Compound	Symmetry	Case	Theory	Remark	Result	expt.
Co1 Fe4	I4/m, #87	neutral Fe(Co) defect, simulation box of 25 atoms	HSE	-	net spin moment of the cell 67.64 μB; largest spin moment on one atom 3.116 μB	-
mohite (dicopper tin trisulfide)	-	(010) surface, t_film = 17.2 Å	GGA-PBEsol	-	electron affinity 4.91 eV	-
SrSc2HfGe2	I4mm	-	DFT-LDA	-	density of states within about 0.2 eV of the Fermi level 1.240 states/eV per atom	-
manganese aluminium boride MAB phase	-	Mo(Mn) defect, site fraction 1/10	GGA-PBEsol	-	substitution energy 0.58 eV	-
Ga4AlAs4Sb	Cm	-	GGA-PBEsol	-	volume 23.8 Å³ per atom	-
Ge3 N8 Si3	Pm, #6	Ga(Ge) defect (site 2 of 3), site fraction 1/6	HSE	doubtful	net spin moment of the cell 0.000 μB; largest spin moment on one atom 0.231 μB	-
Rb2SnF6 (rubidium hexafluorostannate(IV))	P-3m1, #164	(10-10) surface, t_film = 21.4 Å	GGA-PBE	-	theoretical smallest direct gap 5.311 eV	-
(111) fluorite-type PtIn2 surface	-	t_film = 7.5 Å	GGA-PBE	-	mean distance to the nearest neighbour 2.793 Å; distance between the film's outermost nuclei 5.543 Å; shortest distance between two atoms 2.791 Å	-
cubic strontium disilicide	-	As(Si) defect, site fraction 1/16	PBE+D3	doubtful: it includes the strain energy of another functional's geometry	substitution energy -0.27 eV	-
(11-20) C2 Hf1 Si1 surface	R3m, #160	t_film = 8.2 Å	DFT-LDA	-	electron affinity 3.14 eV	-
(11-20) hcp metallic silver surface	-	t_film = 4.3 Å	GGA-PBEsol	-	work function 4.41 eV	Ag (Fm-3m): work function = 4.7 eV (photoelectric)
(110) 3C-carborundum surface	-	H-terminated 6.2 Å slab	GGA-PBE	-	surface energy relative to the bulk and H2 molecules -0.113 J/m²	-
Hf2TiMoC4	C2/m	(010) surface, 6.3 Å film	GGA-PBE	-	density of states within about 0.2 eV of the Fermi level 0.396 states/eV per atom	-
InGaSSe	P3m1	Sb substituting for S (next to 3 Ga), 25% Sb	PBE+D3(BJ)	-	lattice constant a 3.820 Å; lattice constant c 16.45 Å; mean distance from the doped site to its 3 nearest neighbours 2.760 Å; change in volume per atom 2.854 %	-
Mo2 Se1 Te7 W2	Pm, #6	-	r2SCAN+rVV10	-	density of states within about 0.4 eV of the Fermi level 0.276 states/eV per atom	-
La2 P2 Te1 Zn1	P-6m2, #187	-	RPBE	doubtful: it includes the strain energy of another functional's geometry	formation energy -1.03 eV per atom	-